First-principles data

Ca1 H1 Na1 O1 (P21/m) by r2SCAN+rVV10 → incompressibility 56 GPa
Gd2 H2 K1 S2 (R-3m) by r²SCAN → incompressibility 53 GPa
Ge1 Mn4 Se8 (F-43m) by r²SCAN → incompressibility 46 GPa
MgBe2Te3 (Cc) by r2SCAN+rVV10 → incompressibility 51 GPa
Eu4 N4 Zr1 (C2/c) by r²SCAN → incompressibility 88 GPa
V2W4O17 (P2/m) by r²SCAN → incompressibility 59 GPa
BiW2Se3SBr2Cl (P-1) by r²SCAN → incompressibility 23 GPa
Al2 C3 Y2 (R-3m) by r²SCAN → incompressibility 144 GPa
C9 Sn2 Ti10 (R-3m) by r²SCAN → incompressibility 188 GPa
Ag (P-3m1) by DFT-LDA → incompressibility 110 GPa [experiment: Ag (Fm-3m): bulk modulus = 103.6 GPa (single crystal, from (C11+2C12)/3, ultrasonic)]
In1 Sb1 Se2 (R-3m) by r2SCAN+rVV10 → incompressibility 44 GPa
B1 Ni2 Pt2 (P63/mmc) by r²SCAN → incompressibility 245 GPa
B1 Ir2 Zn2 (P4/mbm) by GGA-PBEsol → incompressibility 220 GPa
Ca1 F4 La1 Lu1 O2 (P3m1) by r²SCAN → incompressibility 116 GPa
Hf6 In3 N4 (P-6m2) by r²SCAN → incompressibility 161 GPa
Ge4 Ni17 Si3 Ti6 (Fmm2) by r²SCAN → incompressibility 206 GPa
Al8Sb3As5 (P-42m) by r2SCAN+rVV10 → incompressibility 68 GPa
Ir16 Li1 O48 Y7 (P31m) by r²SCAN → incompressibility 145 GPa
Ca1 Ge1 Na1 O5 Sc1 (Cmme) by r²SCAN → incompressibility 110 GPa
Mn1 O8 Ti3 (C2/m) by r2SCAN+U → incompressibility 123 GPa
Be2 Mg1 O10 Si2 Y2 (P21) by r²SCAN → incompressibility 104 GPa
GeSi8C9 (P3m1) by r2SCAN+rVV10 → incompressibility 226 GPa
As1 C3 Hf2 Ta2 (P63/mmc) by GGA-PBEsol → incompressibility 247 GPa
Al1 O4 V1 (P-1) by r²SCAN → incompressibility 122 GPa
Ac1 La1 N2 (R-3m) by r2SCAN+rVV10 → incompressibility 124 GPa
Ge1 Hf1 Te1 (P4/nmm) by GGA-PBEsol → incompressibility 105 GPa
LuAu3O6 (P3121) by r²SCAN → incompressibility 102 GPa
Ge6 Ir7 Mn4 (Im-3m) by GGA-PBEsol → incompressibility 201 GPa
Cu15V9O32 (C2/m) by r²SCAN → incompressibility 101 GPa
As1 B3 P2 (Cmc21) by r²SCAN → incompressibility 160 GPa
C2 N2 W3 Zn1 (P63/mmc) by r²SCAN → incompressibility 335 GPa
orthorhombic CaNbO3 by r²SCAN → incompressibility 179 GPa